According to r²SCAN, Sn8S4SeTe3 (C2/m) (+2% uniaxial strain along [001], other dimensions held) has an E(ε) − E(0) of 2.204 meV atom⁻¹ and a stress along the uniaxial loading direction (positive for tension) of 1.210 GPa.

At the LDA level, monoclinic AlBi2S4I (#12) (+2% isotropic strain within the (001) plane) shows an E(ε) − E(0) of 4.940 meV atom⁻¹ and a mean in-plane stress (negative in compression) of 1.694 GPa.